{"formula": "ScRuMoO6", "sg": "Pc", "xc": "r2SCAN", "magnetization M [μB per atom]": 0.00}
{"formula": "Al2O3(CO2)", "sg": "P63/mmc", "xc": "r²SCAN+rVV10", "magnetization M [μB per atom]": 0.00}